First-principles data

1. WO2Cl2 (Pmc2_1, #26): DFT (r2SCAN) Kurtz–Perry effective second-harmonic generation coefficient d_KP 6.27 pm/V, maximum second-order NLO coefficient d for co-polarized fundamental and SH waves 13.8 pm/V, Miller's rule coefficient Δ 0.399 pm/V
2. Ba(PF6)F (P-1, #2), conduction electrons: r²SCAN+SOC peak relaxation-time-normalized power factor at 300 K 3.3 ×10¹⁰ W/(m K² s), peak relaxation-time-normalized power factor at 600 K 9.1 ×10¹⁰ W/(m K² s), peak relaxation-time-normalized power factor at 900 K 16 ×10¹⁰ W/(m K² s)